Calculated properties

- Cr at the Σ3 (112)[1-10] symmetric tilt grain boundary in fcc Rh, substituting on the most compressed Rh site, one solute atom per 0.71 nm²: r²SCAN (remark: this method missed its lab check) segregation energy from a substitutional site in bulk Rh (negative if bound) 0.06 eV